* Au3CuBa4 in No. 25: r²SCAN bare conduction-electron plasma energy Ep 3.64 eV, minimum unscreened plasma energy over polarizations 2.67 eV, lowest plasmon frequency 7.12 eV, LSPR quality factor −ε′/ε″ (λ = 633 nm) 0.64, solar-weighted absorptance of an optically thick sample 46 %, luminous transmittance T_lum for a 10 nm thin film 53 %
* zinc-blende CrN: r²SCAN bare conduction-electron plasma energy Ep 5.44 eV, lowest plasmon frequency 4.66 eV, interband absorption onset energy 0.72 eV, transparency window width above the plasmon energy 0.00 eV, LSPR quality factor −ε′/ε″ (λ = 633 nm) 0.28, solar-weighted absorptance of an optically thick sample 41 %
* Ta2NbMo2 in C2/m: r²SCAN bare conduction-electron plasma energy Ep 5.76 eV, minimum unscreened plasma energy over polarizations 5.58 eV, lowest plasmon frequency 10.54 eV, LSPR quality factor −ε′/ε″ (λ = 633 nm) 0.07, solar-weighted absorptance of an optically thick sample 34 %, luminous transmittance T_lum for a 10 nm thin film 19 %
* GaPt8Ba3 in No. 160: r²SCAN bare conduction-electron plasma energy Ep 3.24 eV, minimum unscreened plasma energy over polarizations 3.09 eV, lowest plasmon frequency 11.76 eV, solar-weighted absorptance of an optically thick sample 48 %, luminous transmittance T_lum for a 10 nm thin film 22 %, width of the hyperbolic region 0.00 eV
* ZnCuPdCa in No. 160: r²SCAN bare conduction-electron plasma energy Ep 6.40 eV, minimum unscreened plasma energy over polarizations 4.69 eV, lowest plasmon frequency 7.07 eV, LSPR quality factor −ε′/ε″ (λ = 633 nm) 1.5, solar-weighted absorptance of an optically thick sample 28 %, luminous transmittance T_lum for a 10 nm thin film 52 %
* Y2BaSi6 in No. 191: r²SCAN bare conduction-electron plasma energy Ep 5.23 eV, minimum unscreened plasma energy over polarizations 3.85 eV, lowest plasmon frequency 14.31 eV, LSPR quality factor −ε′/ε″ (λ = 633 nm) 1.1, solar-weighted absorptance of an optically thick sample 31 %, luminous transmittance T_lum for a 10 nm thin film 28 %
* Ta2YSi2 in No. 139: r²SCAN bare conduction-electron plasma energy Ep 4.14 eV, minimum unscreened plasma energy over polarizations 2.68 eV, lowest plasmon frequency 18.37 eV, solar-weighted absorptance of an optically thick sample 47 %, luminous transmittance T_lum for a 10 nm thin film 22 %, width of the hyperbolic region 0.00 eV
* SmRuGe in Pnma: r²SCAN bare conduction-electron plasma energy Ep 2.77 eV, minimum unscreened plasma energy over polarizations 1.90 eV, lowest plasmon frequency 16.41 eV, solar-weighted absorptance of an optically thick sample 49 %, luminous transmittance T_lum for a 10 nm thin film 29 %, width of the hyperbolic region 0.00 eV